Sc2Zr2BiSb [I4mm] / r²SCAN / EFG Vzz (Zr): -2.91 ×10²¹ V/m² / asymmetry parameter η of the Zr EFG tensor: 0.77 / abs(CQ) for Zr: 12.4 MHz / position of the highest-frequency peak in the zirconium NQR spectrum: 3.40 MHz / EFG Vzz (Bi): 3.20 ×10²¹ V/m² / asymmetry parameter η of the Bi EFG tensor: 0.00
Au2NiZn3Zr3 [P-62m] / r²SCAN / ΔEf: -0.47 eV/atom
Cs2O14Pu3Te2 [P-1] / r²SCAN / hole effective mass along the a axis: 2.2 m_0
GdN4Nb2 [Cmcm] / r²SCAN / nearest-neighbour bond length d(Nb–N): 2.02 angstrom / nearest-neighbour bond length d(Gd–N): 2.38 angstrom
Zr5P2S4 [R-3m] / r²SCAN+rVV10 / average QTAIM atomic volume of Zr: 13.5 Å³ / average QTAIM atomic volume of P: 22.4 Å³ / average QTAIM atomic volume of S: 25.1 Å³
Cs7P4Ta [Pmn21] / r²SCAN+rVV10 / mean atomic volume: 37.7 A^3/atom
GePt4Sb3Sr2 [P-4m2] / r²SCAN / mean atomic volume: 22.5 A^3/atom
NbNi4Zn3 [R-3m] / r²SCAN / ε″ (interband, 0.5 eV): 63 / ε″ (interband, 0.75 eV): 47 / ε″ (interband, 1 eV): 28 / ε″ (interband, 1.25 eV): 21 / ε″ (interband, 1.5 eV): 23 / ε″ (interband, 2 eV): 35
Li4TlBiO6 [C2] / r²SCAN shifted to the HSE06 gap / long-wavelength refractive index: 2.04 / high-frequency dielectric constant: 4.18 / RI at 589 nm: 2.12 / long-wavelength refractive-index anisotropy: 0.032 / birefringence at 589 nm: 0.029 / Abbe number: 17
lanthanum oxybromide [P4/nmm] / r²SCAN / Pugh's ductility index (B/G): 1.52 / longitudinal sound velocity: 3.64 km s⁻¹ / transverse acoustic velocity: 2.15 km s⁻¹ / average acoustic velocity: 2.39 km s⁻¹ / Debye temperature: 254 K / κL,min: 0.57 W/m-K
TlYbSe2 [R-3m] / r²SCAN+rVV10 / worst-axis ρ0λ: 172 ×10⁻¹⁶ Ω m²
CuLaNiP2 [I-4m2] / r²SCAN / EFG Vzz (P): 3.23 ×10²¹ V/m² / asymmetry parameter η of the P EFG tensor: 0.05